| Compound | Space group | System | Functional | Remark | Result |
|---|---|---|---|---|---|
| NbRh | P4/mmm | - | RPA@r2SCAN | doubtful: it includes the strain energy of another functional's geometry | ΔEf -0.43 eV atom⁻¹ |
| Mn4NiCu5 | P3m1 | - | DFT-PBEsol | not the ground state; doubtful | DOS within ~0.2 eV of EF 0.911 states/eV per atom; spin polarization near the Fermi level 8.07 %; highest spin moment of any atom 2.025 μ_B |
| MoO₉Pb₃Y₂ | P3̄m1 | - | hybrid DFT (HSE06) | - | ΔEf -2.15 eV atom⁻¹ |
| Bi₃PTe₆ | R3m | - | SCAN+rVV10 | - | calculated band gap Eg 0.19 eV |
| Ir₅Ru₄ | I4/mmm | - | hybrid DFT (HSE06) | without LO-TO splitting | highest Γ-point phonon frequency 249 cm⁻¹ |
| Zn2NiO3 | P-3m1 | - | DFT-PBEsol | doubtful | hole effective mass mh* harmonically averaged over directions 1.005 m_e |
| C₄H₆O₂Te₂ | P1̄ | - | DFT (LDA) | - | calculated band gap Eg 1.02 eV |
| Ba₂LaO₆Sb | R3̄ | -0.5% (0001) biaxial strain | DFT (LDA) | - | electron effective mass m* 0.62 m_e |